DFT results

compound, symmetry, system, functional, remark, result, observed
triclinic WCuO4, -, -, r2SCAN, -, ΔHf -1.8 eV/atom, formation enthalpy = -1105 kJ/mol (298 K)
CuAgK2O4, Amm2, -, r2SCAN, -, calculated density 3.59 g cm⁻³; E_coh per atom 3.44 eV/atom, -
InLa2Ge2, P4/mbm, -, PBE, -, ΔHf -0.8 eV/atom, -
RuThC6, P6/mmm, -, r2SCAN+rVV10, -, calculated density 7.03 g cm⁻³; E_coh per atom 7.49 eV/atom; DOS at EF 0.372 per eV per atom, -
IrAu3Zn4, I4/mmm, -, r2SCAN, -, calculated density 14.44 g cm⁻³; signed distance to the hull of all other phases (positive above) 3 meV atom⁻¹; E_coh per atom 3.14 eV/atom; DOS at EF 0.26 per eV per atom, -
ThNBr, P4/nmm, -, r2SCAN+D4, -, total magnetic moment per atom 0.0 Bohr magnetons per atom, -
double perovskite Ba2YSbO6, Fm-3m, -, PBE, -, ΔHf -2.7 eV/atom, -
FeCa4O5, R-3m, -, r2SCAN+U+rVV10, the magnetic order is undecided, total magnetic moment per atom 0.4 Bohr magnetons per atom, -
V2Cu3Rb2S8, C2, -, r2SCAN, -, calculated density 3.27 g cm⁻³; signed distance to the hull of all other phases (positive above) 39 meV atom⁻¹; E_coh per atom 4.03 eV/atom; DOS at EF 0.52 per eV per atom, -
ThMn2RaO6, Pmc21, -, r2SCAN, -, largest site-resolved magnetic moment 3.39 μB; net magnetization 0.74 T; absolute value of the spin polarization at EF 100 %; E(lowest non-FM order) − E(FM) 21 meV per magnetic atom, -
ferroelectric RDP (RbH2PO4), -, -, r2SCAN+rVV10, -, ΔHf -2.0 eV/atom, RbH2PO4 (I-42d): formation enthalpy = -1569.7 kJ/mol (298 K)
CuN2O6, P-1, -, r2SCAN+rVV10, -, total magnetic moment per atom 0.0 Bohr magnetons per atom, -
Ba3MnSe5, I4/mcm, -, r2SCAN+rVV10, -, total magnetic moment per atom 0.0 Bohr magnetons per atom, -
Pt3ScY2, Immm, -, r2SCAN, -, total magnetic moment per atom 0.0 Bohr magnetons per atom, -
Mn2UP2, I4/mmm, -, PBE, -, calculated density 9.76 g cm⁻³; signed distance to the hull of all other phases (positive above) -43 meV atom⁻¹; E_coh per atom 5.01 eV/atom; DOS at EF 0.74 per eV per atom, -
RbF3, R-3m, -, HSE06, -, calculated smallest valence-to-conduction band separation at the same k-point 4.27 eV, -
CsAuTe, Pmma, -, "an optimally tuned hybrid (PBE-based, with a spin-orbit correction)", -, calculated band gap indirectness (E_dir − Eg) from the optimally tuned hybrid 0.00 eV, -
Li2RhCdIn, R-3m, -, r2SCAN, -, ΔHf -0.3 eV/atom, -
RhEu2H5, I4mm, -, r2SCAN, -, calculated density 6.60 g cm⁻³; signed distance to the hull of all other phases (positive above) 9 meV atom⁻¹; E_coh per atom 3.34 eV/atom; DOS at EF 0.10 per eV per atom, -
Mn3B4O12, R32, -, PBE, -, calculated density 3.54 g cm⁻³; signed distance to the hull of all other phases (positive above) 89 meV atom⁻¹; E_coh per atom 5.86 eV/atom, -
InKO2, I-42d, compare: structure, RPBE, -, RPBE band gap 1.79 eV, -
HgAgF4, I4/mcm, -, r2SCAN, -, decomposition energy per F2 released 3.43 eV per molecule; mass loss as F2 in the first decomposition step 3.0 %, -
LaCa3SbTe3, Pmma, -, HSE06, -, calculated smallest valence-to-conduction band separation at the same k-point 0.76 eV, -
Cr6NiPt, Pm-3, no spin, r2SCAN, -, calculated density 9.89 g cm⁻³; E_coh per atom 3.66 eV/atom; DOS at EF 1.48 per eV per atom, -